Simulation summary

ordered BBr2Cl (space group Pm) was studied in r²SCAN+rVV10 shifted to the HSE06 gap, where its long-wavelength refractive index equals 1.75, its clamped-ion dielectric permittivity ε(∞) equals 3.05, its n at 589 nm equals 1.78, its Δn (long-wavelength limit) equals 0.243, its Δn at 589 nm equals 0.266 and its Abbe coefficient equals 34.

AgMg2F5 (space group Cmcm) was studied in r²SCAN shifted to the HSE06 gap, where its long-wavelength refractive index equals 1.47, its clamped-ion dielectric permittivity ε(∞) equals 2.17, its n at 589 nm equals 1.48, its Δn (long-wavelength limit) equals 0.011, its Δn at 589 nm equals 0.011 and its Abbe coefficient equals 76.

In the lab, SrLa4Si3O13 (P63/m) shows a refractive index of 1.764 (single crystal, along c, Nd-doped laser crystal). Within r²SCAN shifted to the HSE06 gap, SrLa4Si3O13 (space group P6_3) is found to have a long-wavelength refractive index of 1.81, a clamped-ion dielectric permittivity ε(∞) of 3.29, a n at 589 nm of 1.84, a Δn (long-wavelength limit) of 0.014, a Δn at 589 nm of 0.015 and an Abbe coefficient of 55.

Within r²SCAN shifted to the HSE06 gap + SOC, BaTeF6 (space group C2/m) is found to have a long-wavelength refractive index of 1.48, a clamped-ion dielectric permittivity ε(∞) of 2.19, a n at 589 nm of 1.50, a Δn (long-wavelength limit) of 0.000, a Δn at 589 nm of 0.000 and an Abbe coefficient of 28.

NaRaPS4 (space group P2_1/m) was studied in r²SCAN+rVV10 shifted to the HSE06 gap, where its long-wavelength refractive index equals 2.02, its clamped-ion dielectric permittivity ε(∞) equals 4.07, its n at 589 nm equals 2.08, its Δn (long-wavelength limit) equals 0.048, its Δn at 589 nm equals 0.055 and its Abbe coefficient equals 23.

Within r²SCAN shifted to the HSE06 gap, NiMo2Re2S8 (space group Imm2) is found to have a long-wavelength refractive index of 3.43, a clamped-ion dielectric permittivity ε(∞) of 11.8, a n at 589 nm of 3.74, a Δn (long-wavelength limit) of 0.098, a Δn at 589 nm of 0.628 and an E_onset (direct absorption, α = 1/μm) of 1.65 eV.

gamma-sodium fluoroberyllate (space group Pnma) was studied in r²SCAN shifted to the HSE06 gap, where its long-wavelength refractive index equals 1.31, its clamped-ion dielectric permittivity ε(∞) equals 1.71, its n at 589 nm equals 1.31, its Δn (long-wavelength limit) equals 0.001, its Δn at 589 nm equals 0.001 and its Abbe coefficient equals 120.

Within r²SCAN shifted to the HSE06 gap, RbTlBe2F8 (space group C2/m) is found to have a long-wavelength refractive index of 1.43, a clamped-ion dielectric permittivity ε(∞) of 2.03, a n at 589 nm of 1.44, a Δn (long-wavelength limit) of 0.020, a Δn at 589 nm of 0.021 and an Abbe coefficient of 59.

Within r²SCAN+U shifted to the HSE06 gap, Sr4Y2Fe6O15 (space group Fmm2) is found to have a long-wavelength refractive index of 2.20, a clamped-ion dielectric permittivity ε(∞) of 4.84, a n at 589 nm of 2.23, a Δn (long-wavelength limit) of 0.153, a Δn at 589 nm of 0.154 and an E_onset (direct absorption, α = 1/μm) of 1.54 eV.

C11H14AuCl4NOS (space group P-1) was studied in r²SCAN+rVV10 shifted to the HSE06 gap, where its long-wavelength refractive index equals 1.84, its clamped-ion dielectric permittivity ε(∞) equals 3.40, its n at 589 nm equals 1.91, its Δn (long-wavelength limit) equals 0.407, its Δn at 589 nm equals 0.478 and its Abbe coefficient equals 15.

K2LaHoS4 (space group P2/m) was studied in r²SCAN+rVV10 shifted to the HSE06 gap, where its long-wavelength refractive index equals 2.15, its clamped-ion dielectric permittivity ε(∞) equals 4.63, its n at 589 nm equals 2.25, its Δn (long-wavelength limit) equals 0.114, its Δn at 589 nm equals 0.143 and its Abbe coefficient equals 15.

SrFeRuO6 (space group P312) was studied in r²SCAN+U shifted to the HSE06 gap, where its long-wavelength refractive index equals 2.56, its clamped-ion dielectric permittivity ε(∞) equals 6.54, its n at 589 nm equals 2.97, its Δn (long-wavelength limit) equals 0.373, its Δn at 589 nm equals 0.561 and its E_onset (direct absorption, α = 1/μm) equals 2.09 eV.